hybrid DFT (HSE06) run on LaAu4 (space group I4/mmm), (001) surface, 9.7 Å film finished: vacuum work function = 3.81 eV
DFT-PBEsol run on Rh4Pt5Zn (space group P4/mmm), (110) slab, thickness t = 5.8 Å finished: density of states N(E) averaged over approximately E_F ± 0.2 eV = 1.585 states/eV per atom